Formula & Symmetry & System & Theory & Result \\
\hline
rutile VO2 & P42/mnm & - & PBEsol & electronic density of states near the Fermi level (within about 0.4 eV) 0.541 states/eV per atom; spin polarization around the Fermi energy 69.59 %; highest spin moment of any atom 0.861 Bohr magnetons \\
ZrCo$_{3}$Ni$_{3}$Ge$_{6}$ & P31m, no. 157 & - & r2SCAN & electronic density of states near the Fermi level (within about 0.4 eV) 0.593 states/eV per atom \\
PtIn$_{5}$(100) slab & P2$_{1}$/m, no. 11 & 4.2 Å thin film & PBEsol & electronic density of states near the Fermi level (within about 0.4 eV) 0.621 states/eV per atom \\
V2WMoS8 & P3m1 & neutral S vacancy (site 6 of 8), 36-atom cell & r2SCAN & electronic density of states near the Fermi level (within about 0.4 eV) 0.162 states/eV per atom; spin polarization around the Fermi energy -51.41 %; total spin magnetic moment of the cell 5.78 Bohr magnetons; highest spin moment of any atom 0.953 Bohr magnetons \\